Calculated properties

Q: What does HSE06 on r2SCAN geometries give for an In atom (neighbours O at 2.11, 2.13, 2.19, 2.24 and 2.32 Å; nearest metal Zn at 3.11 Å; 4.28 Å from the defect) at an O vacancy (charge +1; the missing O was bonded to 1 In, 1 Ga and 1 Zn; nearest metals Ga at 1.7 Å, Zn at 2.1 Å, In at 2.4 Å, Zn at 3.0 Å and Ga at 3.5 Å) in amorphous InGaZnO4 (a-InGaZnO4) (remark: a learned potential made the glass; this form is never the stable one in HSE06)?
A: The net s spin on the atom (in its PAW sphere) is 0.002 electrons, the net p spin on the atom (in its PAW sphere) is 0.000 electrons and the net d spin on the atom (in its PAW sphere) is 0.000 electrons.

Q: What does r2SCAN+rVV10 give for Ru_5 cluster supported on a WS2 monolayer (most stable three-dimensional or standing geometry)?
A: The shortest Ru-Ru distance within the cluster is 2.25 Å, the shortest distance to a surface S atom is 2.18 Å, the net Bader charge on the cluster is 0.81 e, the net Hirshfeld spin moment on the cluster is 5.4 μB and the adhesion energy against the free cluster frozen in this shape (positive if bound) is 5.89 eV.

Q: What does RPBE on rescaled rev-vdW-DF2 geometries give for the Sn_Ir defect 3.8 Å below the Ir(100) surface (remark: the same calculation in rev-vdW-DF2 missed its lab check on pure metals; the real surface reconstructs, unlike this one)?
A: The substitution energy (Sn taken from solid α-Sn, Ir returned to solid Ir) is 0.75 eV.

Q: What does scalar-relativistic CCSD(T) give for the Be + O system (two neutral atoms in free space) (lowest electronic state found, relative to the separated-atom limit) (remark: not checked against measurements)?
A: The interaction energy (0.4 Å apart) is 171.7 eV, the interaction energy (0.45 Å apart) is 129.2 eV, the interaction energy (0.5 Å apart) is 100.5 eV, the interaction energy (0.6 Å apart) is 63.53 eV, the interaction energy (0.7 Å apart) is 36.22 eV and the interaction energy (0.8 Å apart) is 18.21 eV.

Q: What does r2SCAN ΔSCF give for an O atom (neighbours Ga at 1.84 Å (which has 4 O), Ga at 1.95 Å (5 O), Ga at 1.99 Å (6 O)) in amorphous Ga2O3 (defect-free, quenched sample 1) (remark: not checked against measurements; a learned potential made the glass)?
A: The core-level O 1s binding-energy shift (relative to its element's mean in the defect-free film) is -0.35 eV.

Task: estimate the transition-state theory on HSE06-D3(BJ)//r2SCAN+rVV10 result for the etch step (*O)2SiF2 + H2O(g) → (*O)SiF2(OH) + *OH (H2O breaking the Si-O back bond) on α-quartz SiO2(0001) with 9.7 F per nm² (1.44 nm² cell) (remark: r2SCAN+rVV10 missed its lab check on barriers; a higher saddle may lie on the way).
Answer: log10 of the rate of crossing the barrier in s⁻¹ (from the gas at 1 Torr, per free site, 25 °C) -12.9, log10 of the rate of crossing the barrier in s⁻¹ (from the gas at 1 Torr, per free site, 250 °C) -6.6, log10 of the rate of crossing the barrier in s⁻¹ (from the gas at 1 Torr, per free site, 600 °C) -3.1, log10 of the rate constant of crossing the barrier in s⁻¹ (from the adsorbed state, 25 °C) -7.1 and log10 of the rate constant of crossing the barrier in s⁻¹ (from the adsorbed state, 250 °C) 0.7

Q: What does HSE06 give for Bi substituting for Al in monoclinic ordered In0.125Al0.875N [No. 8] (ordered alloy, Wyckoff position 2a, coordinated by 4 N at an average distance of 1.91 Å) (remark: spin-orbit coupling matters here, and is left out; the host's gap may be too narrow)?
A: The transition level above valence band (+2/+1) is 1.61 eV, the transition level below conduction band (+2/+1) is 2.94 eV, the transition level above valence band (+1/0) is 2.24 eV, the transition level below conduction band (+1/0) is 2.31 eV, the transition level above valence band (0/-1) is 4.43 eV and the transition level below conduction band (0/-1) is 0.12 eV.

Q: What does r2SCAN with HSE06 band edges give for a substitutional Ce atom in cubic diamond (carbon) (best-case growth conditions for incorporation, μ_Ce = -1.17 eV and μ_C = 0.12 eV with the elemental standard states as zero) (remark: not converged with the cell's size; not checked against measurements)?
A: The formation energy with Fermi level at valence band top (charge +1) is 17.25 eV, the formation energy with Fermi level at valence band top (charge 0) is 18.82 eV, the formation energy with Fermi level at valence band top (charge -1) is 23.61 eV and the formation energy with Fermi level in mid gap is 18.82 eV.

Task: estimate the HSE06 on r2SCAN geometries result for an O atom (bonded to 2 In and 1 Ga; 3.98 Å from the defect) at interstitial H (charge -1; as a hydroxyl; nearest metals Ga at 2.5 Å, In at 2.7 Å, Ga at 3.2 Å, In at 3.2 Å and Ga at 3.5 Å) in amorphous phase of In-Ga-Zn-O with 2:2:1 cation stoichiometry (remark: such values missed their lab check; a learned potential made the glass; it may ionize in a larger cell; metals trap two of the electrons, and in HSE06 such forms are almost never as stable as charge +1; includes a lasting rearrangement of the glass).
Answer: quadrupole coupling C_Q of ¹⁷O 5.65 MHz

Task: estimate the RPBE//rev-vdW-DF2 result for AlCpCl2 adsorbed on Al/Sc-terminated Al3Sc(111) (remark: the same calculation in rev-vdW-DF2 missed its lab check on binding energies; some starts fell apart, so it may be short-lived).
Answer: harmonic free energy of adsorption at 10 Pa (200 °C) 0.72 eV, harmonic free energy of adsorption at 10 Pa (300 °C) 0.98 eV and harmonic free energy of adsorption at 10 Pa (400 °C) 1.24 eV

Task: estimate the HSE06 on r2SCAN+rVV10 geometries result for Y-substituted polar orthorhombic Hf0.5Zr0.5O2 with Y on 6.25% of cation sites and 1.56% of the O sites vacant to compensate it ((111) film, in-plane biaxial strain -3%, a single quasi-random Hf15Zr15Y2O63 configuration, best (lowest) unconstrained path found for reversing P in 32 f.u.) (remark: the saddle is unconfirmed).
Answer: calculated band gap (at the transition state) 5.50 eV

Task: estimate the transition-state theory on optB88-vdW//r2SCAN+rVV10 result for the reaction AlEt3 → AlEt2* + Et* (AlEt3 = triethylaluminium) at a full inhibitor layer of (dimethylamino)trimethylsilane (bound by SiMe3(NMe2) → SiC5H14N* + ½ H2; 2.0 per nm²) on clean (110) facet of Mo (1.54 nm² surface unit cell, gas-phase pressure of 10 Pa) (remark: not checked against measurements; the inhibitors move aside, over an unknown barrier; with estimated vibrations).
Answer: log10 of the net rate per site in s⁻¹, ignoring competing reactions (150 °C) 4.4, log10 of the net rate per site in s⁻¹, ignoring competing reactions (250 °C) 1.6 and log10 of the net rate per site in s⁻¹, ignoring competing reactions (350 °C) -1.1